cubic aluminum monophosphide, +1% biaxial strain in the (110) plane, other dimensions held by PBEsol → softest optical mode frequency at q = 0 (negative if unstable) 422.0 cm^-1, one-third of the trace of the high-frequency dielectric tensor 8.357, direction-averaged n(0) 2.891; vs observed: unstrained AlP (F-43m): electronic permittivity 7.54; unstrained AlP (zincblende, F-43m): refractive index 3 (298 K)
GaMgN4SnY (space group No. 6) by GW (G₀W₀@PBE) → computed energy band gap 1.55 eV
ZnO (space group P63mc) by HSE06@PBE → computed energy band gap 2.41 eV; vs observed: ZnO (hexagonal): band gap 3.2 eV (300 K, direct)
Ge2N2O (space group Cmc21) by PBEsol (remark: doubtful) → mean nearest-neighbour distance 1.790 Å